First-principles data

Crystal & Case & Theory & ¹⁴N HFC principal value A$_{ii}$ (lowest in magnitude) [MHz] & Principal component of A(¹⁴N) with the second-largest magnitude [MHz] & A(¹⁴N) principal value (largest in magnitude) [MHz] & Core-polarization correction to the ¹⁴N Fermi-contact hyperfine coupling [MHz] \\
\hline
wurtzite aluminum nitride & $\mathrm{Na_{Al}}$ defect, charge +1, spin 3/2, about C3v symmetry, nucleus: N with 4 Al at 1.87 to 1.90 Å, 2.85 Å from the atom with the most spin, mean of 6 alike & HSE06 hybrid DFT & 0.13 & 0.14 & 2.79 & -0.82 \\